Simulation summary

Within r2SCAN, an O atom (bonded to 1 In, 1 Ga and 1 Zn; 2.99 Å from the defect) at an O vacancy (charge 0; the missing O was bonded to 2 In, 1 Ga and 1 Zn; nearest metals Ga at 1.5 Å, Zn at 1.8 Å, In at 2.0 Å, In at 2.5 Å and Zn at 3.3 Å) in non-crystalline InGaZnO4 formed by cooling at 3 kelvin per picosecond (remark: not checked against measurements; a learned potential made the glass; with the core hole its sign may differ) is found to have an initial-state ΔBE(O 1s) vs. the O mean in the defect-free film of -0.17 eV and an initial-state oxygen 1s core-electron binding energy minus that of the same atom without the defect of 0.05 eV.
An O atom (bonded to 3 In; 2.52 Å from the defect) at an O vacancy holding one H (charge -1; as H on metal; the missing O was bonded to 3 In and 1 Ga; nearest metals Ga at 1.4 Å, In at 2.0 Å, In at 2.5 Å, In at 3.6 Å and Ga at 3.9 Å) in amorphous In-Ga-Zn oxide (In:Ga:Zn = 3:1:1) was studied in r2SCAN (remark: not checked against measurements; a learned potential made the glass; metals trap two of the electrons, and in HSE06 such forms are almost never as stable as charge +1; without the cell's charged background, about 0.2 eV higher per unit of positive charge; with the core hole its sign may differ), where its initial-state ΔBE(O 1s) vs. the O mean in the defect-free film equals -0.12 eV and its initial-state oxygen 1s core-electron binding energy minus that of the same atom without the defect equals 0.36 eV.
Within r2SCAN, an O atom (bonded to 2 In and 1 Ga; 2.85 Å from the defect) at an O vacancy (charge +2; the missing O was bonded to 2 In and 1 Ga; nearest metals In at 2.1 Å, In at 2.7 Å, Ga at 3.0 Å, Ga at 3.1 Å and Ga at 3.2 Å) in a-In-Ga-O (cation ratio In:Ga = 1:1) (remark: not checked against measurements; a learned potential made the glass; includes a lasting rearrangement of the glass; without the cell's charged background, about 0.2 eV higher per unit of positive charge; with the core hole its sign may differ) is found to have an initial-state ΔBE(O 1s) vs. the O mean in the defect-free film of 0.03 eV and an initial-state oxygen 1s core-electron binding energy minus that of the same atom without the defect of -0.23 eV.
An O atom (bonded to 3 In; 3.85 Å from the defect) at an O vacancy (charge 0; the missing O was bonded to 2 In and 1 Ga; nearest metals In at 1.6 Å, In at 1.8 Å, In at 2.7 Å, Ga at 2.8 Å and Ga at 3.4 Å) in amorphous InGaZnO_x (In/Ga/Zn molar ratio 2/1/1) was studied in r2SCAN (remark: not checked against measurements; a learned potential made the glass; with the core hole its sign may differ), where its initial-state ΔBE(O 1s) vs. the O mean in the defect-free film equals -0.74 eV and its initial-state oxygen 1s core-electron binding energy minus that of the same atom without the defect equals -0.14 eV.
Within r2SCAN, an O atom (neighbours Zn at 1.91 Å (which has 4 O), Zn at 1.93 Å (4 O), Zn at 2.00 Å (4 O), In at 2.11 Å (6 O)) in a-In-Zn-O (cation ratio In:Zn = 1:3) (defect-free, quenched sample 3) (remark: not checked against measurements; a learned potential made the glass) is found to have an initial-state ΔBE(O 1s) vs. the O mean in the defect-free film of -0.08 eV.
Within r2SCAN, an O atom (bonded to 1 In and 3 Zn; 3.41 Å from the defect) at interstitial H (charge +1; as a hydroxyl; nearest metals Zn at 2.5 Å, Zn at 2.5 Å, Zn at 2.5 Å, Zn at 2.6 Å and Zn at 2.7 Å) in amorphous In-Zn oxide (In:Zn = 1:5) (remark: not checked against measurements; a learned potential made the glass; without the cell's charged background, about 0.2 eV higher per unit of positive charge; with the core hole its sign may differ) is found to have an initial-state ΔBE(O 1s) vs. the O mean in the defect-free film of 0.31 eV and an initial-state oxygen 1s core-electron binding energy minus that of the same atom without the defect of 0.13 eV.
An O atom (bonded to 3 Ga; 3.05 Å from the defect) at an O vacancy holding two H (charge +2; as one H on metal and a hydroxyl; the missing O was bonded to 4 Ga; nearest metals Ga at 1.8 Å, Ga at 2.1 Å, Ga at 2.2 Å, Ga at 2.4 Å and Ga at 3.3 Å) in amorphous Ga2O3 was studied in r2SCAN (remark: not checked against measurements; a learned potential made the glass; without the cell's charged background, about 0.2 eV higher per unit of positive charge; with the core hole its sign may differ), where its initial-state ΔBE(O 1s) vs. the O mean in the defect-free film equals 0.36 eV and its initial-state oxygen 1s core-electron binding energy minus that of the same atom without the defect equals 0.30 eV.
Within r2SCAN, an O atom (bonded to 3 Ga; 3.19 Å from the defect) at interstitial H (charge -1; as H on metal; nearest metals Ga at 1.6 Å, Zn at 1.9 Å, Ga at 2.5 Å, Zn at 3.2 Å and Zn at 3.5 Å) in amorphous InGaZnO_x (In/Ga/Zn molar ratio 1/3/6) (remark: not checked against measurements; a learned potential made the glass; usually not the lowest form at this charge; without the cell's charged background, about 0.2 eV higher per unit of positive charge; with the core hole its sign may differ) is found to have an initial-state ΔBE(O 1s) vs. the O mean in the defect-free film of -0.29 eV and an initial-state oxygen 1s core-electron binding energy minus that of the same atom without the defect of -0.06 eV.